| Crystal | Symmetry | System | Theory | Remark | Classical thermal barrier for electron capture from the 1D configuration-coordinate model, starting charge state +2 [eV] | Marcus barrier for electron capture in charge state +2 [eV] | Hole capture barrier Eb (classical, CCD, initial charge state q = +1) [eV] | Marcus activation energy for hole capture by the defect in charge state +1 [eV] |
|---|---|---|---|---|---|---|---|---|
| InGaZnO4 | P2/m | N on O's site next to a vacancy of O, with its cations ordered, on the O site with 2 Ga + 2 Zn neighbours at a mean 1.99 Å and the O site with 2 Ga + 2 Zn neighbours at a mean 1.99 Å, net spin 1 μB at charge +2 and 0 μB at charge +1, in a metastable form at charge +2 | HSE06 | the pair isn't bound at some charges; such barriers missed their lab check, and real ones can be far lower | 0.47 | 0.64 | 0.03 | 0.04 |